Calculated properties

Rb2Co3S4 in Ibam, (110) surface, ending in half a plane of Co over 2 S and Rb
functional: r2SCAN
m_loc of the uppermost Co sites: 2.26 Bohr magnetons

intermetallic Y6Zn23 (110) in Fm-3m, outermost layer 2 Zn, subsurface 2 Y and, on the other side, outermost layer Y2Zn11, subsurface 2 Zn
functional: r2SCAN
average surface formation energy: 1.27 J m-2
directionally averaged mean tensile surface stress f: 1.4 N/m